At the LAK on r²SCAN geometries level, an O atom (bonded to 2 In and 1 Ga; to 2 In and 2 Ga without the defect; 3.14 Å from the defect) at an O vacancy (charge +2; the missing O was bonded to 1 In, 2 Ga and 1 Zn; nearest metals Zn at 2.4 Å, Ga at 2.5 Å, In at 2.8 Å, Ga at 2.9 Å and Ga at 3.5 Å) in a-InGaZnO (In:Ga:Zn = 3:2:1) (remark: such values missed their lab check; a learned potential made the glass) shows a NQCC C_Q for ¹⁷O of 3.17 MHz. At the LAK on r²SCAN geometries level, an O atom (bonded to 2 In and 1 Zn; to 3 In and 1 Zn without the defect; 2.49 Å from the defect) at an O vacancy (charge +2; the missing O was bonded to 1 In, 2 Ga and 1 Zn; nearest metals In at 2.2 Å, Ga at 2.3 Å, Ga at 2.3 Å, Zn at 2.4 Å and Ga at 3.2 Å) in amorphous In-Ga-Zn oxide (In:Ga:Zn = 1:2:1) (remark: such values missed their lab check; a learned potential made the glass; includes a lasting rearrangement of the glass) shows a NQCC C_Q for ¹⁷O of 3.88 MHz. According to LAK on r²SCAN geometries, an O atom (bonded to 2 Ga and 1 Zn; 3.04 Å from the defect) at interstitial H (charge -1; as a hydroxyl; nearest metals Zn at 2.6 Å, Zn at 2.7 Å, In at 3.0 Å, Ga at 3.5 Å and In at 3.8 Å) in low-density amorphous InGaZnO4 (4.75 g/cm³) (remark: such values missed their lab check; a learned potential made the glass; the structure isn't a minimum in HSE06; metals trap two of the electrons, and in HSE06 such forms are almost never as stable as charge +1; includes a lasting rearrangement of the glass) has a NQCC C_Q for ¹⁷O of 5.06 MHz. At the LAK on r²SCAN geometries level, an O atom (bonded to 3 Ga at 1.82 to 1.88 Å) (the lower in coupling of 2 such) in amorphous In-Ga oxide (In:Ga = 1:5) (defect-free, quenched sample 4) (remark: such values missed their lab check; a learned potential made the glass) shows a NQCC C_Q for ¹⁷O of 3.92 MHz. At the HSE06 on r²SCAN geometries level, an O atom (bonded to 2 In and 1 Ga; 2.68 Å from the defect) at an O vacancy holding two H (charge 0; as two H on metals; the missing O was bonded to 2 In and 2 Ga; nearest metals Ga at 2.2 Å, In at 2.3 Å, In at 2.4 Å, Ga at 2.5 Å and In at 3.4 Å) in a-InGaZnO (In:Ga:Zn = 2:3:1) (remark: such values missed their lab check; a learned potential made the glass) shows a NQCC C_Q for ¹⁷O of 5.80 MHz. At the LAK on r²SCAN geometries level, an O atom (bonded to 2 Ga and 1 Zn at 1.92 to 1.96 Å) in amorphous GaZnO_x (Ga/Zn = 5/1) (sample 4, generated by quenching, no defect introduced) (remark: such values missed their lab check; a learned potential made the glass; the sign means little, as η is near 1) shows a NQCC C_Q for ¹⁷O of -3.31 MHz. According to r2SCAN, an O atom (bonded to 1 In and 3 Zn; 2.61 Å from the defect) at an O vacancy (charge 0; the missing O was bonded to 1 Ga and 3 Zn; nearest metals Zn at 1.4 Å, Ga at 1.6 Å, Zn at 2.4 Å, Zn at 2.6 Å and Zn at 3.3 Å) in amorphous In-Ga-Zn oxide (In:Ga:Zn = 1:3:6) (remark: such values missed their lab check; a learned potential made the glass; includes a lasting rearrangement of the glass) has a NQCC C_Q for ¹⁷O of 2.48 MHz and an EFG asymmetry parameter η of 0.09. At the LAK on r²SCAN geometries level, an O atom (bonded to 1 In and 2 Ga; 3.41 Å from the defect) at an O vacancy with one H 3.1 Å away (charge -1; as H on metal; the missing O was bonded to 2 Ga and 1 Zn; the metals nearest to the vacant site are In at 1.8 Å, Zn at 2.1 Å, Ga at 2.7 Å, In at 3.0 Å and Ga at 3.1 Å) in a-InGaZnO (In:Ga:Zn = 1:1:2) (remark: such values missed their lab check; a learned potential made the glass; it may ionize in a larger cell; metals trap two of the electrons, and in HSE06 such forms are almost never as stable as charge +1) shows a NQCC C_Q for ¹⁷O of -3.20 MHz. According to HSE06 on r²SCAN geometries, an O atom (bonded to 3 In; 3.31 Å from the defect) at interstitial H (charge -1; as H on metal; nearest metals In at 1.9 Å, In at 2.8 Å, In at 2.8 Å, In at 3.1 Å and In at 3.5 Å) in amorphous In2O3 (remark: such values missed their lab check; a learned potential made the glass; usually not the lowest form at this charge) has a NQCC C_Q for ¹⁷O of 3.48 MHz. According to HSE06 on r²SCAN geometries, an O atom (bonded to 2 Ga and 1 Zn; 2.85 Å from the defect) at an O vacancy with one H 4.0 Å away (charge -1; as H on metal; the missing O was bonded to 1 Ga and 2 Zn; the metals nearest to the vacant site are Zn at 1.4 Å, Zn at 1.7 Å, Ga at 2.1 Å, Ga at 3.1 Å and Zn at 3.2 Å) in amorphous Ga-Zn oxide (Ga:Zn = 1:2) (remark: such values missed their lab check; a learned potential made the glass; metals trap two of the electrons, and in HSE06 such forms are almost never as stable as charge +1) has a NQCC C_Q for ¹⁷O of 4.48 MHz. At the LAK on r²SCAN geometries level, an O atom (bonded to 3 In and 1 Ga; 2.48 Å from the defect) at interstitial H (charge -1; as H on metal; nearest metals Ga at 1.5 Å, In at 2.0 Å, In at 2.8 Å, Ga at 3.1 Å and In at 3.5 Å) in amorphous InGaO_x (In/Ga = 1/1) (remark: such values missed their lab check; a learned potential made the glass; usually not the lowest form at this charge) shows a NQCC C_Q for ¹⁷O of -2.46 MHz. At the HSE06 on r²SCAN geometries level, an O atom (neighbours Ga at 1.85 Å (which has 4 O), Ga at 1.92 Å (4 O), Zn at 1.95 Å (3 O); 1.98 Å from the defect) at an O vacancy (charge +2; the missing O was bonded to 2 Ga and 1 Zn; nearest metals Ga at 2.3 Å, Zn at 2.3 Å, Ga at 2.4 Å, Ga at 3.1 Å and Ga at 3.4 Å) in amorphous Ga-Zn oxide (Ga:Zn = 2:1) (remark: such values missed their lab check; a learned potential made the glass) shows a NQCC C_Q for ¹⁷O of 5.69 MHz and an EFG asymmetry parameter η of 0.49. According to r2SCAN, an O atom (bonded to 3 In; 2.11 Å from the defect) at interstitial H (charge -1; as a hydroxyl; nearest metals Zn at 2.4 Å, Zn at 2.7 Å, Zn at 2.7 Å, In at 2.8 Å and In at 2.9 Å) in amorphous InZnO_x (In/Zn = 2/1) (remark: such values missed their lab check; a learned potential made the glass; it may ionize in a larger cell; metals trap two of the electrons, and in HSE06 such forms are almost never as stable as charge +1; includes a lasting rearrangement of the glass) has a NQCC C_Q for ¹⁷O of 4.75 MHz and an EFG asymmetry parameter η of 0.47. At the r2SCAN level, an O atom (bonded to 4 In; 2.70 Å from the defect) at interstitial H (charge -1; as H on metal; nearest metals In at 1.8 Å, In at 1.9 Å, Zn at 2.2 Å, Zn at 3.5 Å and In at 3.5 Å) in amorphous In-Zn oxide (In:Zn = 5:1) (remark: such values missed their lab check; a learned potential made the glass; usually not the lowest form at this charge) shows a NQCC C_Q for ¹⁷O of 3.15 MHz and an EFG asymmetry parameter η of 0.12. According to HSE06 on r²SCAN geometries, an O atom (bonded to 1 In and 3 Zn; 3.54 Å from the defect) at an O vacancy holding one H (charge +1; as H on metal; the missing O was bonded to 2 In and 2 Zn; nearest metals Zn at 2.0 Å, Zn at 2.0 Å, In at 2.2 Å, In at 2.9 Å and Zn at 3.2 Å) in amorphous InZnO_x (In/Zn = 1/5) (remark: such values missed their lab check; a learned potential made the glass; the sign means little, as η is near 1) has a NQCC C_Q for ¹⁷O of -2.35 MHz. At the r2SCAN level, an O atom (bonded to 4 Zn; 3.71 Å from the defect) at an O vacancy (charge +2; the missing O was bonded to 1 Ga and 3 Zn; nearest metals Ga at 2.0 Å, Zn at 2.1 Å, Zn at 2.6 Å, Zn at 2.7 Å and Ga at 3.2 Å) in amorphous GaZnO_x (Ga/Zn = 1/5) (remark: such values missed their lab check; a learned potential made the glass) shows a NQCC C_Q for ¹⁷O of 2.58 MHz and an EFG asymmetry parameter η of 0.27. At the r2SCAN level, an O atom (bonded to 1 In, 1 Ga and 2 Zn; 3.12 Å from the defect) at interstitial H (charge +1; as a hydroxyl; nearest metals Ga at 2.2 Å, Zn at 2.4 Å, Zn at 2.6 Å, Ga at 2.9 Å and In at 2.9 Å) in a-InGaZnO (In:Ga:Zn = 2:1:3) (remark: such values missed their lab check; a learned potential made the glass; the sign means little, as η is near 1) shows a NQCC C_Q for ¹⁷O of 1.35 MHz and an EFG asymmetry parameter η of 0.98. According to LAK on r²SCAN geometries, an O atom (bonded to 2 In and 2 Ga; 3.70 Å from the defect) at interstitial H (charge -1; as a hydroxyl; nearest metals Ga at 2.4 Å, Ga at 2.5 Å, Ga at 2.6 Å, Ga at 2.6 Å and In at 2.8 Å) in amorphous In-Ga oxide (In:Ga = 1:2) (remark: such values missed their lab check; a learned potential made the glass; metals trap two of the electrons, and in HSE06 such forms are almost never as stable as charge +1; includes a lasting rearrangement of the glass) has a NQCC C_Q for ¹⁷O of -2.62 MHz. At the LAK on r²SCAN geometries level, an O atom (bonded to 4 Zn at 1.94 to 2.25 Å) in amorphous InZnO_x (In/Zn = 1/2) (sample 4, generated by quenching, no defect introduced) (remark: such values missed their lab check; a learned potential made the glass) shows a NQCC C_Q for ¹⁷O of 2.30 MHz. At the LAK on r²SCAN geometries level, an O atom (bonded to 2 In and 2 Zn; 3.85 Å from the defect) at interstitial H (charge -1; as H on metal; nearest metals Zn at 1.6 Å, In at 2.0 Å, In at 3.3 Å, In at 3.3 Å and Zn at 3.4 Å) in amorphous In-Ga-Zn oxide (In:Ga:Zn = 5:1:6) (remark: such values missed their lab check; a learned potential made the glass; usually not the lowest form at this charge) shows a NQCC C_Q for ¹⁷O of -2.32 MHz. According to HSE06 on r²SCAN geometries, an O atom (bonded to 2 In and 2 Zn; 3.51 Å from the defect) at an O vacancy (charge 0; the missing O was bonded to 3 In and 1 Zn; nearest metals In at 1.7 Å, Zn at 1.8 Å, In at 2.1 Å, In at 2.6 Å and Zn at 3.5 Å) in a-InGaZnO (In:Ga:Zn = 2:1:2) (remark: such values missed their lab check; a learned potential made the glass) has a NQCC C_Q for ¹⁷O of 1.52 MHz. According to LAK on r²SCAN geometries, an O atom (bonded to 3 In and 1 Zn at 2.10 to 2.23 Å) in a-InGaZnO (In:Ga:Zn = 3:1:1) (sample 8, generated by quenching, no defect introduced) (remark: such values missed their lab check; a learned potential made the glass) has a NQCC C_Q for ¹⁷O of -2.39 MHz. According to HSE06 on r²SCAN geometries, an O atom (bonded to 3 In and 1 Ga; 3.61 Å from the defect) at interstitial H (charge -1; as a hydroxyl; nearest metals Ga at 2.2 Å, Ga at 2.7 Å, Ga at 2.7 Å, Ga at 2.8 Å and In at 3.0 Å) in a-InGaZnO (In:Ga:Zn = 1:4:1) (remark: such values missed their lab check; a learned potential made the glass; metals trap two of the electrons, and in HSE06 such forms are almost never as stable as charge +1; includes a lasting rearrangement of the glass) has a NQCC C_Q for ¹⁷O of 2.88 MHz. According to r2SCAN, an O atom (bonded to 2 In and 1 Ga; 3.37 Å from the defect) at an O vacancy (charge +2; the missing O was bonded to 2 In and 2 Ga; nearest metals In at 1.8 Å, Ga at 2.1 Å, In at 2.2 Å, Ga at 2.6 Å and Ga at 3.4 Å) in amorphous InGaO_x (In/Ga = 2/1) (remark: such values missed their lab check; a learned potential made the glass; includes a lasting rearrangement of the glass) has a NQCC C_Q for ¹⁷O of -3.48 MHz and an EFG asymmetry parameter η of 0.64.